tetragonal N1 Na3 O3 (I4cm, no. 108) / r2SCAN meta-GGA / in-plane electron effective mass m*ab 12 m₀ / electron mass parallel to the c-axis 15 m₀
monoclinic Li3 Mg2 O6 Pd1 (C2/m, no. 12) / r2SCAN meta-GGA / orbital-resolved DOS at EF for Pd 4d (eV⁻¹ per Pd atom) 0.99 / orbital-resolved DOS at EF for O 2p (eV⁻¹ per O atom) 0.48